First-principles data

With PBE0-1/3, we obtain for argyrodite Li6PO5Br a calculated largest gap near E_F of 8.574 eV and a calculated energy separation between the highest filled and lowest empty states of 8.574 eV. Calculations on a (001)-oriented surface of orthorhombic AlPtLa (Pnma, #62) (slab thickness = 15.6 Å) with MS-PBEl yield a work function φ of 2.6 eV. With HSE06, we obtain for orthorhombic Cr3CN (Cmcm, #63) a near-Fermi-level density of states (DOS, window half-width ≈ 0.4 eV) of 0.591 states/eV per atom. With MS1, we obtain for a neutral Al monovacancy in tetragonal Al2Se3 (I41md, #109) (30 atoms/cell) (remark: doubtful) a M_tot per cell of 0.334 μB and a maximum atom-resolved spin moment of 0.073 μB. Calculations on a sheet of WV3Se8 (Cm) (1 layer) with LDA yield a magnetic moment of 0.1 μB per atom. With r2SCAN+SOC, we obtain for a neutral Ir-on-Zr antisite in ZrTaIr6 (P4/mmm) (32-atom cell) a near-Fermi-level density of states (DOS, window half-width ≈ 0.4 eV) of 0.593 states/eV per atom. Calculations on a (10-10)-oriented surface of trigonal NiSn2F6 (P-3, #147) (slab thickness = 10.1 Å) with HSE06 yield a calculated energy band gap of 4.3 eV. With r2SCAN, we obtain for the (110) surface of MnCu2Ga (Fm-3m) (6.2 Å film) a work function φ of 4.7 eV. With MS2, we obtain for monoclinic SnCd4Ge3As8 (C2, #5) (remark: doubtful: it includes the strain energy of another functional's geometry) a formation energy from the elements of -0.1 eV atom⁻¹. With PBEsol, we obtain for a (110)-oriented surface of B2 NpTe (slab thickness = 15.7 Å) a mean nearest-neighbor separation of 3.160 Å, a geometric slab thickness excluding atomic radii of 13.41 Å and a minimum distance between any two atoms of 3.081 Å. With PBEsol, we obtain for a (101)-oriented surface of tetragonal Ti5Sb3 (I4/mcm, #140) (slab thickness = 7.2 Å) a calculated energy band gap of 0.0 eV. With r2SCAN, we obtain for the (10-11) surface of Pt2Sn3 (R-3c) (11.1 Å film) a mean nearest-neighbor separation of 2.622 Å, a geometric slab thickness excluding atomic radii of 9.690 Å and a minimum distance between any two atoms of 2.599 Å. With rev-vdW-DF2, we obtain for hexagonal PtTiSc (P-62m, #189) (remark: doubtful: it includes the strain energy of another functional's geometry) a formation energy from the elements of -0.9 eV atom⁻¹. With PBEsol, we obtain for a (110)-oriented surface of tetragonal Al5RhRu4 (P4/mmm, #123) (slab thickness = 8.4 Å) a surface energy σ of 2.5 J m-2. Calculations on Ca4H7F (P-43m) with PBEsol+D3 yield a bulk modulus B_0 of 50 GPa. Calculations on a neutral Si-on-Al antisite defect in half-Heusler AlLiSi (48 atoms/cell) with HSE06 yield a calculated largest gap near E_F of 0.458 eV and a calculated energy separation between the highest filled and lowest empty states of 0.000 eV. Calculations on a Si-for-P substitution in trigonal PNO (P32, #145) (1 out of 18) with PBEsol yield a M_tot per cell of 1 μB and a maximum atom-resolved spin moment of 0.217 μB. Calculations on triclinic MoHf2O6 (P-1, #2) with HSE06 yield a calculated energy separation between the highest filled and lowest empty states of 1.941 eV and a maximum atom-resolved spin moment of 1.286 μB. Calculations on a (110)-oriented surface of tetragonal ZnCo2Ge (P4/mmm, #123) (slab thickness = 4.0 Å) with r2SCAN yield a mean nearest-neighbor separation of 2.497 Å, a geometric slab thickness excluding atomic radii of 2.864 Å and a minimum distance between any two atoms of 2.484 Å. Calculations on RbAu2PSe4 (I222) with HISS yield a calculated minimum direct band gap of 2.580 eV. With r2SCAN, we obtain for a (001)-oriented surface of tetragonal Mn4CaGe6 (I-42m, #121) (slab thickness = 8.7 Å) a calculated energy band gap of 0.0 eV. Calculations on monoclinic Al2Zn2Mg7 (C2/m, #12) with r2SCAN yield a near-Fermi-level density of states (DOS, window half-width ≈ 0.4 eV) of 0.351 states/eV per atom. With rVV10, we obtain for trigonal PtZrS3Te (P3m1, #156) a stiffness matrix element C33 of 38.73 GPa, a stiffness matrix element C44 of 12.57 GPa and an isotropic Poisson ratio (VRH) of 0.257. Calculations on a sheet of monoclinic PtTaSe3Te (Cm, #8) (N = 4 layers) with r2SCAN+D3(BJ) (remark: doubtful) yield a work function φ of 4.4 eV. Calculations on a (110)-oriented surface of monoclinic Cu5Rh2 (C2/c, #15) (slab thickness = 8.3 Å) with HSE06 (remark: doubtful: it includes the strain energy of another functional's geometry) yield a surface energy σ of 1.8 J m-2. Calculations on monoclinic WNbO5 (C2/c, #15) with r2SCAN yield an average bond length from Nb to its 5 closest atoms of 1.985 Å. With TM, we obtain for PdIn (Pm-3m) a near-Fermi-level density of states (DOS, window half-width ≈ 0.4 eV) of 0.340 states/eV per atom. With r2SCAN+rVV10, we obtain for a Ga-for-Si substitution (site 2 of 5) in hexagonal GeSi5 (P-6m2, #187) (1 out of 40) (remark: doubtful: it includes the strain energy of another functional's geometry) a substitutional energy of 0.3 eV. Calculations on a (11-20)-oriented surface of rhombohedral TlAcSe2 (R-3m, #166) (slab thickness = 9.0 Å) with HSE06 yield a calculated energy band gap of 2.5 eV. Calculations on the (10-10) surface of HfZr2Ru3 (P-3m1) (11.8 Å film) with r2SCAN yield a surface energy σ of 2.5 J m-2. Calculations on tetragonal NiPdPtMo (P4mm, #99) with EAM (force field) (remark: doubtful: it relaxed to a cell whose proportions differ from the given one's by over 8%) yield a lowest q = 0 optical phonon frequency ν_opt (minus sign if imaginary) of 88.05 1/cm. Calculations on a (10-10)-oriented surface of hexagonal PdZr6Se2 (P-62m, #189) (slab thickness = 6.4 Å) with HISS yield a near-Fermi-level density of states (DOS, window half-width ≈ 0.2 eV) of 1.085 states/eV per atom.